With PBEsol, we obtain for Cd5Al3 [P4/mmm] an E_form of 0.12 eV/atom. Calculations on ordered InSb0.5P0.5 [P-4m2, No. 115] with PET-MAD-S 1.6+D3(BJ) (machine-learned potential) yield an E_form of -0.23 eV/atom. Calculations on As2 In5 N2 Sb1 [R3m, No. 160] with r2SCAN+SOC (remark: doubtful: it includes the strain energy of another functional's geometry) yield an E_form of 0.03 eV/atom. With AM05, we obtain for In3AsS3 [Cm] an E_form of -0.43 eV/atom. Calculations on ordered Sn0.875Ge0.125 [I-42m, No. 121] with AM05 yield an E_form of 0.03 eV/atom. With optB88-vdW, we obtain for Ba1 F8 Pb1 Ra2 [P4/mmm, No. 123] (remark: doubtful: it includes the strain energy of another functional's geometry) an E_form of -3.68 eV/atom. Calculations on Pd1 Zr2 [C2/m, No. 12] with r2SCAN+SOC (remark: doubtful: it includes the strain energy of another functional's geometry) yield an E_form of -0.50 eV/atom. Calculations on Ge1 Mg1 N2 O8 [C2/m, No. 12] with r2SCAN yield an E_form of -0.70 eV/atom. With PBEsol, we obtain for H6 Na2 Pd1 [Fm-3m, No. 225] an E_form of -0.24 eV/atom. With rMS-RPBEl, we obtain for As1 Ga1 In1 N1 [Pmc21, No. 26] an E_form of -0.05 eV/atom. With r2SCAN, we obtain for CdSiO3 [R-3] an E_form of -2.21 eV/atom. In experiments on CdSiO3 (phase not stated), the formation enthalpy is -1189 kJ/mol (298 K). With r2SCAN, we obtain for MgZn2Te3 [P31m] an E_form of -0.71 eV/atom. With AM05, we obtain for Nb1 W1 [Cmmm, No. 65] an E_form of -0.03 eV/atom. With PBEsol, we obtain for C4 Hf1 Nb2 Ta1 [Pmm2, No. 25] an E_form of -0.75 eV/atom. Calculations on Al2 B1 In1 Sb4 [R3m, No. 160] with LDA yield an E_form of 0.14 eV/atom. Calculations on Bi1 K2 Mg2 P1 [P4mm, No. 99] with PET-MAD-S 1.6 (machine-learned potential) yield an E_form of -0.69 eV/atom. Calculations on Ga4 Hf1 Sb4 Ti3 [I4mm, No. 107] with OFR2 yield an E_form of -0.34 eV/atom. With LDA, we obtain for Ga2 S5 [C2/m, No. 12] an E_form of -0.48 eV/atom. With LDA, we obtain for Ca1 Mg1 O6 Sn2 [Imm2, No. 44] (remark: doubtful: it includes the strain energy of another functional's geometry) an E_form of -2.45 eV/atom. With r2SCAN, we obtain for Pb2 Si1 [I-4m2, No. 119] an E_form of 0.36 eV/atom. Calculations on Al1 As2 In3 P2 [P3m1, No. 156] with r2SCAN yield an E_form of -0.43 eV/atom. Calculations on RuAl5 [P-62m] with MACE-MPA-0 (machine-learned potential) yield an E_form of -0.32 eV/atom. Calculations on Au3 Cu2 Zr3 [P-62m, No. 189] with PBEsol yield an E_form of -0.42 eV/atom. Calculations on Sn7STe6 [R-3m] with SG4 (remark: doubtful: it includes the strain energy of another functional's geometry) yield an E_form of -0.31 eV/atom.